Crystal, Symmetry, Method, Result
Tl₄Se₂S, Cmcm, r2SCAN+rVV10, D(EF) with spin-orbit interaction 0.04 per eV per atom
Ba₃Y₂WO₉, P3̄m1, GW (G0W0@r2SCAN), calculated E_gap 4.42 eV
Sr2CeYCu2RuO10, I4mm, r2SCAN+U, mean Bader effective charge QB of Sr 1.65 e; mean Bader effective charge QB of Ce 2.36 e; mean Bader effective charge QB of Y 2.25 e; mean Bader effective charge QB of Cu 1.14 e; mean Bader effective charge QB of Ru 2.15 e; mean Bader effective charge QB of O -1.23 e
Cu₂UO₂(PO₄)₂, C2/m, r²SCAN, net magnetization 0.00 μB per atom
Sc₂Nb₄In₃C₃, C2/c, r²SCAN, formation energy per atom -0.63 eV atom⁻¹
ScMoGa, Imma, r²SCAN, first-neighbor distance r(Mo–Mo) 2.58 Å; first-neighbor distance r(Ga–Ga) 2.66 Å; minimum Sc–Ga interatomic distance 3.04 Å
SrMg3Ga2, C2/m, r²SCAN, wavelength of the dip in reflectivity 740 nm; R_min at the reflectivity dip 58 %
V₆Ru₅Pt, Cmmm, r²SCAN, absolute local spin moment on Ru including SOC 0.25 μ_B; absolute local spin moment on Pt including SOC 0.28 μ_B; net spin magnetic moment including spin–orbit interaction 7.10 μB per formula unit